DFT results

Crystal, Symmetry, Case, Method, Remark, Formation energy [eV]
ZrTeS4, -, "neutral missing tellurium atom (v_Te) in a sheet, relative to the pure elements, supercell of 36 atoms", DFT (PBEsol), -, 3.58
TaCo7, Fm-3m, "neutral Ta vacancy, 32-atom cell, Ta-rich", r2SCAN+rVV10, -, 1.57
In4N3As, P3m1, "neutral N vacancy (site 2 of 3), 32-atom cell, from the pure elements", r2SCAN meta-GGA, -, 1.75
trigonal Ca3LaZn8, P3, "neutral missing calcium atom (v_Ca) (next to 1 Ca, 3 La and 12 Zn), relative to the pure elements, supercell of 36 atoms", DFT-LDA, doubtful: it includes the strain energy of another functional's geometry, 1.16
trigonal BaGaAl, P3m1, "neutral missing aluminum atom (v_Al), relative to the pure elements, supercell of 54 atoms", HSE06 hybrid DFT, doubtful: it includes the strain energy of another functional's geometry, 1.33
trigonal Ca3Bi2Sb, P-31m, "neutral native antimony interstitial (Sb_i), relative to the pure elements, supercell of 36 atoms", SOGGA, doubtful: it includes the strain energy of another functional's geometry, 0.30
trigonal aluminium selenide, P3m1, "neutral hydrogen interstitial defect (H_i), selenium-rich, 45 atoms/cell", DFT-LDA, doubtful: it includes the strain energy of another functional's geometry, 0.94
cubic YbCu4Cd, F-43m, "neutral ytterbium-on-cadmium antisite defect (Yb_Cd), relative to the pure elements, supercell of 24 atoms", DFT (PBEsol), -, 0.27
rhombohedral Y8Bi3SbTe4, R-3m, "neutral missing tellurium atom (v_Te) (site 1 of 2), relative to the pure elements, supercell of 32 atoms", r2SCAN meta-GGA, -, 4.12
hexagonal ScCuIn, P63/mmc, "neutral missing indium atom (v_In), relative to the pure elements, supercell of 36 atoms", r2SCAN+SOC, doubtful: it includes the strain energy of another functional's geometry, 2.26
rhombohedral Mg2CrMn3S8, R-3m, "neutral missing manganese atom (v_Mn), relative to the pure elements, supercell of 28 atoms", HSE06 hybrid DFT, doubtful: it includes the strain energy of another functional's geometry, 1.50
tetragonal Ti5Ru4Pd, P4/mmm, "neutral missing palladium atom (v_Pd), relative to the pure elements, supercell of 40 atoms", r2SCAN+SOC, doubtful: it includes the strain energy of another functional's geometry, 1.67
trigonal La2PbI2, P-3m1, "neutral missing iodine atom (v_I), relative to the pure elements, supercell of 35 atoms", r2SCAN+D3(BJ), doubtful, 3.73
ZrSn3S7Se, P1, "neutral S vacancy (site 6 of 7), 24-atom cell, from the pure elements", HSE06+D3(BJ), doubtful: it includes the strain energy of another functional's geometry, 2.06
Sc2ZrAl6, P6/mmm, "neutral Zr vacancy, 54-atom cell, from the pure elements", HSE06 hybrid DFT, doubtful: it includes the strain energy of another functional's geometry, 2.51
orthorhombic In2GaAlN4, Amm2, "neutral missing indium atom (v_In), relative to the pure elements, supercell of 32 atoms", r2SCAN+D3(BJ)-ATM, doubtful: it includes the strain energy of another functional's geometry, 6.03
hexagonal Ti5Ge3N, P63/mcm, "neutral missing titanium atom (v_Ti) (8-fold site), relative to the pure elements, supercell of 36 atoms", DFT (PBEsol), -, 2.41
orthorhombic KAgO2, Pmmm, "neutral missing potassium atom (v_K), relative to the pure elements, supercell of 32 atoms", SevenNet-l3i5 (machine-learned potential), -, 2.72
monoclinic Hf2SnSe5Te, Cm, "neutral tin-on-hafnium antisite defect (Sn_Hf) (next to 5 Se and 1 Te), relative to the pure elements, supercell of 27 atoms", r2SCAN+D3(BJ), -, 3.45
orthorhombic GeSi11, C222, "neutral lithium interstitial defect (Li_i), germanium-rich, 24 atoms/cell", DFT (PBEsol), -, 0.11
hexagonal TaRu3, P63/mmc, "neutral missing ruthenium atom (v_Ru), ruthenium-rich, 24 atoms/cell", PET-OMat-S (machine-learned potential), -, 1.94
tetragonal LaAg2O4, I41/a, "neutral missing lanthanum atom (v_La), relative to the pure elements, supercell of 28 atoms", r2SCAN meta-GGA, -, 10.96
trigonal Mg2Zn4SSe5, P3m1, "neutral missing magnesium atom (v_Mg) (site 1 of 2), relative to the pure elements, supercell of 48 atoms", BEEF-vdW, -, 4.61
monoclinic Ge5Si2C, Cm, "neutral silicon-on-carbon antisite defect (Si_C), relative to the pure elements, supercell of 32 atoms", r2SCAN meta-GGA, -, -1.96